Simulation summary

Crystal, Case, Method, Remark, "Integrated IR absorption intensity per cell, polarised along the surface normal [km/mol]"
α-cristobalite SiO2(101) with 2.4 trimethylsilyl-capped oxygen atoms and 2.4 OH groups per nm², "band of the rock of CH3 bonded to Si (mixed with the bend of OH bonded to Si; antisymmetric Si-C stretch of CH3 bonded to Si; the highest in wavenumber of 3 such; 14 modes per cell), 1.6 nm² cell", r²SCAN+rVV10, not checked against measurements; one of several forms of this termination, 300